First-principles data

Formula, Space group, Functional, Average DOS within approximately ±0.2 eV of the Fermi level [states/eV per atom]
MgY₂Ni₄Sn₃, P4̄m2, r2SCAN+rVV10, 0.636